Simulation summary

NOF [Pmn2₁] / BSE on r2SCAN / linear dichroism of the N K edge: 25.318 Mb / depth of the N K edge's first peak under the conduction band by the Bethe-Salpeter equation: 8.1 eV
NH4I [P4/nmm] / BSE on r2SCAN / linear dichroism of the N K edge: 0.834 Mb / depth of the N K edge's first peak under the conduction band by the Bethe-Salpeter equation: 1.1 eV
(HF)3(NF3) [R3] / BSE on r2SCAN / linear dichroism of the N K edge: 15.602 Mb / depth of the N K edge's first peak under the conduction band by the Bethe-Salpeter equation: 9.9 eV
(NO2)BF4 [I-4] / BSE on r2SCAN / linear dichroism of the N K edge: 22.827 Mb / depth of the N K edge's first peak under the conduction band by the Bethe-Salpeter equation: 10.1 eV
(NO₂)BrF₆ [P1] / BSE on r2SCAN / linear dichroism of the N K edge: 22.093 Mb / depth of the N K edge's first peak under the conduction band by the Bethe-Salpeter equation: 6.9 eV
(NO)(PF₆) [R3] / BSE on r2SCAN / linear dichroism of the N K edge: 26.040 Mb / depth of the N K edge's first peak under the conduction band by the Bethe-Salpeter equation: 9.2 eV
(NF₄)(HF₂) [I4̄m2] / BSE on r2SCAN / linear dichroism of the N K edge: 1.812 Mb / depth of the N K edge's first peak under the conduction band by the Bethe-Salpeter equation: 7.7 eV
HCN [Imm2] / BSE on r2SCAN / linear dichroism of the N K edge: 15.862 Mb / depth of the N K edge's first peak under the conduction band by the Bethe-Salpeter equation: 6.2 eV